| crystal | symmetry | method | volume [Å³ per atom] |
|---|---|---|---|
| Zn4Zr | Imma | r2SCAN meta-GGA | 15.9 |